DFT results

Mg2TiO4 [P4122, #91], -3% equibiaxial strain in (001); rigid-ion Morse (force field); strain energy 12.60 meV/atom; avg. in-plane stress (+ = tension) -6.391 GPa
ordered HgS0.25Se0.75 [P3m1, #156]; PBEsol; incompressibility 53 GPa
Cu3PTe4 [I-42m, #121]; r²SCAN; E_form -0.04 eV per atom
ordered Mg0.5Cd0.5Te [P-4m2, #115], under uniaxial strain of +1.2% in the [001] direction; PBEsol; calculated Eg^dir 1.402 eV
Na6AsPSe8 [P-4, #81], -0.75% equibiaxial strain in (001); PBEsol; cell length a 7.200 Å; lattice parameter c 7.333 Å; mass per unit volume 3.825 g/cm3; mean distance to the closest neighbouring atom 2.538 Å; smallest first-neighbour distance of phosphorus 2.231 Å; first-shell P bond distance (max.) 2.231 Å
YNiC2 [Amm2, #38], lattice fixed to that of LaNiC2; PBEsol; electronic density of states near the Fermi level (within about 0.2 eV) 0.328 states/eV per atom; mean Fermi speed 3.755 10⁵ m/s; free-carrier plasma energy averaged over all directions 3.176 eV; orientation-averaged ρλ product 19.92 10⁻¹⁶ Ω m²
HfTa4NbC6 [P3m1], -2.4% uniaxial strain along [11-20]; PBEsol; cell length a 3.153 Å; lattice parameter c 15.59 Å; mass per unit volume 13.40 g/cm3; mean distance to the closest neighbouring atom 2.210 Å; smallest first-neighbour distance of hafnium 2.253 Å; first-shell Hf bond distance (max.) 2.286 Å
Ru3SiGe4 [P3m1]; MS2 (remark: doubtful: it includes the strain energy of another functional's geometry); E_form 0.13 eV per atom
In2Pb [Fm-3m, #225]; PBE; volume 33.8 Å^3/atom
TiMo3 [R-3m, #166]; PBEsol (remark: without LO-TO splitting); highest phonon wavenumber at q = 0 (without LO–TO splitting) 281 cm^-1
FeSi2 [Fmmm, #69], lattice fixed to that of FeGe2; PBEsol; net magnetic moment μ 0.00 Bohr magnetons per atom
TaMo [Pm-3m]; r²SCAN (remark: without LO-TO splitting); highest phonon wavenumber at q = 0 (without LO–TO splitting) 226 cm^-1